Calculated properties

Q: What does r²SCAN on r²SCAN+rVV10 geometries give for a C atom (in a molecule with no bond to the surface; bonded to 2 H, N and C; one of 3 alike) of intact adsorbed NEt3 on adsorbate-free Cu (111) facet (θ = 1.14 nm⁻²)?
A: The initial-state Bader charge of C (no core hole) is 0.38 e.

Task: estimate the LDA on r²SCAN+rVV10 geometries result for a shorted capacitor of wurtzite Al0.67Sc0.33N (0001) between Pt(111) electrodes (8 cation planes thick, ordered alloy with zigzag chains of the rarer cation, fcc Pt strained to fit the film, single domain, with 1/3 O added for each outermost cation at its top interface, at the bottom electrode) (remark: the same calculation in r2SCAN+rVV10 missed its lab check; an interface reacted; includes any change in the interface's bonding).
Answer: electron barrier with polarization pointing away from the electrode minus that with it pointing toward the electrode -0.53 eV

Task: estimate the r²SCAN+rVV10 result for sphalerite-structure AlN:(Mg,Sn) with 8.33 at.% Mg and 8.33 at.% Sn relative to all cations (relaxed lattice parameters and positions (zero stress), one Al40Mg4Sn4N48 SQS, no configurational averaging) (remark: not checked against measurements).
Answer: a lattice parameter 4.436 Å

Q: What does HSE06 give for an O vacancy with added H near the interface of Al-doped HfO2/SiO2 on Si(001) (0.5 Å into the amorphous SiO2 from interface 2, the first interface of SiO2 with HfO2) (remark: one site in one model; the passivant doesn't stay bonded at the defect; not checked against measurements)?
A: The H binding energy with respect to the isolated atom, Fermi energy at the conduction-band edge of Si (positive if binding is favourable) is 2.52 eV.

Q: What does ωB97X-D3(BJ) give for the gas-phase oxidative addition of SiH2Cl2 to the Ir amidinate Ir(Me-amd)(CO)2 to give Ir(Me-amd)(SiH2Cl)Cl(CO)2 (Me-amd: N,N'-dimethylacetamidinate)?
A: The activation entropy at 298 K and 1 bar relative to the separated reactants on the singlet surface is -192.7 J/(mol K) and the zero-point energy correction to the activation enthalpy from separated reactants (singlet pathway) is 3.3 kJ/mol.

Task: estimate the G0W0@ωB97X-D3(BJ)//ωB97X-D3(BJ) result for gaseous Ru(CO)3(NMe3) (name: tricarbonyl(trimethylamine)ruthenium) (remark: not checked against measurements).
Answer: BE of occupied level 19 (levels counted from the highest, degeneracies grouped) 33.6 eV

Q: What does G0W0@ωB97X-D3(BJ)//ωB97X-D3(BJ) give for gaseous Ru(vtms)(CO)4 (name: tetracarbonyl(vinyltrimethylsilane)ruthenium) (remark: not checked against measurements)?
A: The BE of occupied level 19 (levels counted from the highest, degeneracies grouped) is 16.6 eV, the BE of occupied level 20 (levels counted from the highest, degeneracies grouped) is 16.8 eV, the BE of occupied level 21 (levels counted from the highest, degeneracies grouped) is 18.9 eV, the BE of occupied level 22 (levels counted from the highest, degeneracies grouped) is 19.1 eV, the BE of occupied level 23 (levels counted from the highest, degeneracies grouped) is 19.5 eV and the BE of occupied level 24 (levels counted from the highest, degeneracies grouped) is 22.0 eV.

Task: estimate the RPBE on r²SCAN geometries result for vacancy-mediated Na diffusion in dinickel silicide (Ni2Si) [Pnma] (substitutional on the Ni site, paired with a Ni vacancy, b < a < c setting) (remark: the same calculation in r2SCAN missed its lab check).
Answer: activation energy for diffusion with a frozen-in vacancy concentration 1.04 eV

Q: What does r2SCAN give for an O atom (bonded to 1 Al at 1.71 Å and 2 Zr at 1.99 to 2.74 Å; bonded to the added Al; 2.1 Å into the monoclinic ZrO2(010) from the electrode's outer plane) at Al on Ti's site (1.0 Å outside the electrode's outer plane) in a stack of monoclinic ZrO2(010) between TiN(001) electrodes with 5.5 more O per nm² (remark: one small model of the interface; atoms move off their sites)?
A: The ground-state atoms-in-molecules (AIM) charge on O is -1.50 e and the electron gain Δn at the core-hole site (bands within ~1 eV of EF) is 0.00.

Q: What does rev-vdW-DF2 on r²SCAN+rVV10 geometries give for the reaction Ge-Se + NH3 → Ge-NH2 + H-Se of one molecule with one Ge-Se bond in non-crystalline GeSe2 (at the bond with the lowest TS energy found) (remark: barely checked against measurements; a learned potential made the glass; probably about 0.2 eV too low, to judge by coupled cluster on molecules; a higher saddle may lie on the way)?
A: The activation energy relative to the molecule's lowest-energy state next to the bond is 0.82 eV.

Q: What does RPBE give for P substituting for Co at the coincidence interface of Si-terminated CoSi2(111) with Ru(0001) (one solute atom per 0.86 nm², matched at 7:13 surface cells, rotated by 5.2°, Ru strained by 2% and 2%) (remark: the same calculation in r2SCAN missed its lab check; an idealized interface, with no sites tried inside the Ru; the conductor would break within itself first)?
A: The change in ideal work of separation per segregant atom, Rice-Wang thermodynamic model, segregant on the Ru fracture surface (negative if embrittling) is -1.60 eV.

Task: estimate the rev-vdW-DF2 result for SiH2Cl2 adsorbed on bare Ru(10-10) (coverage 1.09 per nm², intact) (remark: at best metastable, as a reacted form is lower in r2SCAN+rVV10).
Answer: shortest Cl-Ru bond length between adsorbate and surface 2.55 Å

Q: What does HSE06-D3(BJ)//r²SCAN+rVV10 give for the ligand transfer Cl* + Hhfac → hfac* + HCl, which hands hfac to the added Co atom (originally bonded to 4 Cl) on CoCl2(10-14) with one added CoCl2 unit (1.49 nm² cell) (remark: not checked against measurements)?
A: The adsorption energy of the unreacted molecule (negative = exothermic) is -0.94 eV, the energy of the separated products relative to the separated reactants is -0.46 eV, the E(adsorbed products) − E(separated reactants) is -0.75 eV and the product desorption energy is 0.28 eV.

Task: estimate the r²SCAN+rVV10 result for Ni_6/1T-PtSe2 (monolayer) (lowest-energy flat-lying configuration) (remark: the flat form isn't level).
Answer: shortest Ni-Ni internuclear distance in the cluster 2.32 Å, minimum distance to surface Se atoms 2.20 Å, Q_Bader of the cluster 1.07 e, cluster-projected net spin moment, Hirshfeld scheme 3.4 μ_B and adhesion energy of the cluster to the support, without cluster relaxation energy (positive = attractive) 6.37 eV

Q: What does r²SCAN on HSE06 geometries give for the Nb-F pair (Nb(Zr)–F(O)) in m-zirconium(IV) oxide (charge 0, spin 1, on the O site with 3 Zr at a mean 2.09 Å, about C1 symmetry, nucleus: O with 3 Zr at 2.14 to 2.27 Å and 1 Nb at 2.28 Å, 2.28 Å from the atom with the most spin) (remark: in a test radical the isotropic part was over 25% off the all-electron value)?
A: The ¹⁷O isotropic hyperfine coupling constant is -1.66 MHz and the anisotropic part b of the ¹⁷O hyperfine interaction (A∥ = a_iso + 2b) is 1.24 MHz.

Task: estimate the r²SCAN with semicore states result for an O atom (bonded to 3 Ga at 1.91 to 1.98 Å) in amorphous Ga2O3 (defect-free, quenched sample 6) (remark: such values missed their lab check; a learned potential made the glass).
Answer: ¹⁷O quadrupole coupling C_Q (eQV_zz/h) 3.89 MHz

Task: estimate the HSE06 result for the Mg-Mg pair (Mg(In)–Mg(In)) in cubic diindium trioxide (charge -1, spin 1/2, on the In site with 6 O at a mean 2.18 Å and the In site with 6 O at a mean 2.19 Å, about C1 symmetry, nucleus: Mg with 6 O at 2.10 to 2.18 Å, part of the defect, 2.1 Å from the atom with the most spin) (remark: this charge is never the stable one).
Answer: integrated spin magnetization in the atom's Voronoi volume -0.007 electrons, local s-channel spin population (PAW-sphere projection) -0.001 electrons, p-projected spin magnetization within the atom's PAW sphere -0.002 electrons and d-projected spin magnetization within the atom's PAW sphere -0.001 electrons

Q: What does HSE06 give for the Y-Ti pair (Y(Hf)–Ti(Hf)) in hafnium zirconate (HfZrO4) [Pc] (polar orthorhombic, layer-by-layer Hf/Zr ordering on (001), defect charge 0, total spin 1/2, defect point group ≈ C1) (remark: a lower, rearranged state exists)?
A: The integrated spin density summed over all Hf sites is -0.01 electrons, the integrated spin density summed over all O sites is 1.06 electrons, the integrated spin density summed over all Ti sites is -0.04 electrons, the integrated spin density summed over all Y sites is 0.00 electrons and the integrated spin density summed over all Zr sites is -0.01 electrons.

Q: What does B3LYP-D4/C-PCM give for the second intermediate in the aqueous cleavage of the Si-N bond of Si(CH2SiH3)(OH)2-NHSiH3 (a cluster model of SiCN) by HO2⁻ (keeping its O-O bond) (3 further explicit waters, etchant at 1 mol/L, associative path; at this point: adduct)?
A: The r(Si–N_leaving) is 2.185 Å.

Task: estimate the HSE06 result for interstitial Zr in zircon-type hafnium(IV) silicate (at the global minimum of its migration energy profile) (remark: not checked against measurements).
Answer: lowest principal value of the force dipole tensor at defect charge q = +2, Fermi level at the top of the valence band (positive when it dilates the crystal) 8.1 eV, middle eigenvalue of the elastic dipole tensor, charge state +2, EF at the valence band maximum (positive for lattice expansion) 22.4 eV and P1 in the +2 charge state for EF = Ev (elastic dipole principal values ordered P1 ≥ P2 ≥ P3, positive for dilatation of the crystal) 33.0 eV

Q: What does r²SCAN+rVV10 give for the band of the symmetric Hf-N stretch of N bonded to two C and Hf (mixed with the rock of CH3 bonded to N; symmetric N-C stretch of CH3 bonded to N; one mode per cell) at the reacting site after the step La-O-H* + Hf(NMe2)4 → La-O-Hf(NMe2)3* + HNMe2 (earlier: LaCp3 binds at O-H and loses Cp as CpH, then H2O replaces the grafted group's Cp with OH, releasing CpH (twice)) on α-cristobalite SiO2(101) surface with 4.9 single silanol groups per nm² (in-plane cell area of 1.6 nm²) (remark: such values missed their lab check in r2SCAN+rVV10; other bonds also changed, which the equation doesn't show; the product may have lower forms)?
A: The wave number (harmonic) is 534 cm-1 and the harmonic frequency with H replaced by D is 472 cm-1.

Q: What does PBEsol ΔSCF on r²SCAN geometries give for Al on B's site next to B on N's site in h-BN [P63/mmc] (at the measured lattice, charge +2, atom: Al with 3 N at 2.00 to 2.24 Å and 4 B at 2.11 to 2.53 Å, part of the defect) (remark: such values missed their lab check, which had only other elements)?
A: The Al 2p core-level binding energy shift relative to substitutional Al on the B site in charge state 0 is 3.14 eV.

Q: What does r²SCAN+rVV10 give for the reaction Si-O + H2 → Si-H + H-O of one molecule with one Si-O bond in non-crystalline La2Si2O7 (one reaction site chosen for a low transition state: 1.63 Å bond, attacked Si 4-fold coordinated by O, leaving O linked to 1 Si and 2 La, making angles of 99° and 124° with the bond) (remark: a learned potential made the glass; other bonds change too; includes a lasting rearrangement of the glass)?
A: The ZPE correction to the energy of the reactant complex (relative to the isolated molecule and pristine glass) is 0.15 eV and the ZPVE contribution to the reaction energy ΔEr (w.r.t. the gas-phase reactant and guest-free glass) is 0.24 eV.

Q: What does r²SCAN ΔSCF on r²SCAN+rVV10 geometries give for an O atom (in CHO2; bonded to C, and to Y of the surface) of reacted HCOOH (split into CHO2 (on Y) and H (on O)) on fluorinated bixbyite Y2O3(111) surface (3.1 bridging F/nm²) (θ = 0.52 nm⁻²) (remark: not checked against measurements; other products may be lower)?
A: The O 1s XPS chemical shift referenced to the O atom bonded to C in the free HCOOH molecule is -1.84 eV, the initial-state component of the O 1s binding energy shift with respect to O bound to C in gaseous HCOOH is -0.08 eV and the final-state term of ΔBE(O 1s) vs. gas-phase HCOOH (reference O bonded to C) is -1.76 eV.